Computed values

Within r2SCAN, alpha-Zn3P2 (P42/nmc) (at 10 GPa) is found to have a relative change in volume ΔV/V0 of -10.04 %.

Within r2SCAN, Bi₂RuTiO₆ (R-3m) (under 3 GPa pressure) is found to have a relative change in volume ΔV/V0 of -2.386 %.

CdGa₄Bi₄Se (R3m) (under 4 GPa pressure) was studied in r2SCAN, where its relative change in volume ΔV/V0 equals -7.386 %.

Within r2SCAN, Nb₃Si₂ (P4/mbm) (under 15 GPa pressure) is found to have a relative change in volume ΔV/V0 of -6.266 %.

Within r2SCAN, MgGa₂Te₄ (I422) (under 6 GPa pressure) is found to have a relative change in volume ΔV/V0 of -12.88 %.

Within r2SCAN, Sc₂CuInO₅ (P3m1) (under 6 GPa pressure) is found to have a relative change in volume ΔV/V0 of -7.424 %.

Ta₂Sn₃S₆Se₄ (P3m1) (under 1 GPa pressure) was studied in r2SCAN+rVV10, where its relative change in volume ΔV/V0 equals -2.830 %.

Within r2SCAN, ordered Sn₀.₂₅Ge₀.₇₅ (R3m) (under 1.5 GPa pressure) is found to have a relative change in volume ΔV/V0 of -2.307 %.

ordered V₃Te₀.₅Se₀.₅ (P3) (under 12 GPa pressure) was studied in r2SCAN, where its relative change in volume ΔV/V0 equals -5.377 %.

Hf₂Zr₃N₄ (P-3m1) (under 12 GPa pressure) was studied in r2SCAN, where its relative change in volume ΔV/V0 equals -4.652 %.

NaNdO2 (R-3m) (at 6 GPa) was studied in PBEsol, where its relative change in volume ΔV/V0 equals -6.787 %.

Bi2OS2 (P4/nmm) (at 8 GPa) was studied in HSE06+D3, where its relative change in volume ΔV/V0 equals -9.383 %.

Nd₂MnReSn₂ (P-4m2) (under 4.5 GPa pressure) was studied in PBEsol (remark: doubtful), where its relative change in volume ΔV/V0 equals -5.557 %.

Within HSE06+D3, C₃H₇NO₂ (P-1) (under 1 GPa pressure) is found to have a relative change in volume ΔV/V0 of -8.102 %.

Within HSE06, CaAg2S2 (P-3m1) (at 20 GPa) is found to have a relative change in volume ΔV/V0 of -18.31 %.

Within PBEsol, Y₃CoZn₂ (P4/mmm) (under 1 GPa pressure) is found to have a relative change in volume ΔV/V0 of -1.302 %.